Computed values

α-Al2O3, Ag-for-Al substitution (AgAl), net magnetization 1 μB (q = -1), 0 μB (q = -2); HISS (remark: such values missed their lab check); free-to-bound emission linewidth at 0 K (electron capture in charge state -1) 0.65 eV; emission FWHM at 0 K for hole capture in charge state -2 0.60 eV
Cu (Fm-3m, #225), ordered substitutional alloy with P occupying 1/16 of the Cu sites, charge-neutral Cu15P supercell (Im-3m); r²SCAN; lattice constant a_avg expressed for the parent unit cell 3.580 angstrom
α-cristobalite SiO2(101) slab bearing 4.9 single silanols (≡Si-OH) per square nanometer of surface, band of the Si-O stretch of OH bonded to Si (mixed with the motion of the slab's own bonds; the higher in wavenumber of 2 such; one mode per cell) at the reacting site after the step O-H* + SiH3(NiPr2) → O-SiH3* + HNiPr2, simulation cell of 1.6 nm²; rev-vdW-DF2 (remark: another conformer than in r2SCAN+rVV10; the product may have lower forms); average interatomic distance in the bonds that stretch 1.631 angstrom
β-Si3N4(10-10) (NH2: 4.5 nm⁻², NH: 4.5 nm⁻²), etch step (*N)SiF3 + HF(g) → *NH + SiF4(g) (HF breaking the last Si-N back bond; once the site has reacted with 2 HF; the site also has a dative bond to *NH2), in-plane cell area of 1.32 nm²; r2SCAN+rVV10 (remark: this method missed its lab check on barriers); E_a (from the adsorbed state) 1.10 eV; transition-state energy relative to the separated reactants 0.27 eV; backward barrier from the surface-bound products 1.73 eV
SiC (F-43m, #216), Be_Si at the Si core of the 90° Shockley partial dislocation, Burgers vector 1/6⟨112⟩, line along ⟨110⟩, glide plane (111), core structure: glide set, with the double-period reconstruction, one defect per 12.3 Å of line; r²SCAN (remark: this method missed its lab check in Si); binding energy to the dislocation (positive = attractive) for a mid-gap Fermi level, charge state 0 at the core and -1 in the bulk 2.82 eV; dislocation binding energy of the defect with charge 0, positive if attractive 3.50 eV
amorphous In-Ga oxide (In:Ga = 3:1), In atom (bonded to 6 O at 2.09 to 2.31 Å), defect-free, quenched sample 6; r²SCAN (remark: such values missed their lab check, which had only other elements; a learned potential made the glass); quadrupole coupling constant C_Q of ¹¹⁵In 217 MHz; quadrupole asymmetry parameter η 0.42
CHC(CF3)(O)O(ads) → CF3C(O)O(ads) + CH(ads) on Ir(100); harmonic transition-state theory on r2SCAN+rVV10//rev-vdW-DF2 (remark: the same calculation in rev-vdW-DF2 missed its lab check on barriers); log10 of the forward rate coefficient in s⁻¹ at 200 °C 7.0; log10 of the forward rate coefficient in s⁻¹ at 300 °C 8.2; log10 of the forward rate coefficient in s⁻¹ at 400 °C 9.0; log10 k_b (s⁻¹ per site, unit coverages) at 300 °C -4.0
GaSb, interstitial H (H_i), charge state -1, free-carrier scattering neglected, defect concentration 1 × 10²⁰ cm⁻³; r2SCAN + T-matrix and Boltzmann transport (remark: this method missed its lab check on dopants that give free carriers; the defect's scattering is probably a little low); κ_ph at T = 200 K 24.3 W/(m K); κ_ph at T = 400 K 14.5 W/(m K); κ_ph at T = 600 K 10.3 W/(m K)